formula; symmetry; system; theory; vacuum work function [eV]
CaZn5 (21-32); P6/mmm, hexagonal; -; r²SCAN; 3.93
Co5Al6; Immm; (123) surface; r²SCAN; 4.76
HfSe (0001); P-6m2, hexagonal; -; r2SCAN+rVV10; 4.95
Pr3Mg7In4 (112); C2/m, monoclinic; -; r2SCAN+rVV10; 3.79
LaCu2In2 (111); P4/nmm, tetragonal; -; r2SCAN+rVV10; 3.89
Cs2HgAlBr6 (211); Fm-3m, cubic; -; r2SCAN+rVV10; 4.94
PrNi2Bi2; P4/nmm; (103) surface, no spin; r2SCAN+rVV10; 4.03
Fe2CrAl; Fm-3m; (110) surface; r²SCAN; 4.69
Hf2NbSn (010); Cmcm, orthorhombic; -; r²SCAN; 4.43
NbPd7 (112); I4/mmm, tetragonal; -; r²SCAN; 4.71
TlAs (100); C2/m, monoclinic; -; r²SCAN; 3.34
Mn5As4 (110); Cmc21, orthorhombic; -; r²SCAN; 4.80
FeCoB (131); Fmmm, orthorhombic; -; r²SCAN; 4.94
SmFe2Ge2 (103); I4/mmm, tetragonal; -; r²SCAN; 3.95
Fe4Zn (01-18); R-3m, rhombohedral; -; r²SCAN; 4.39
Sr2BiO4; Pbam; (130) surface; r²SCAN; 4.52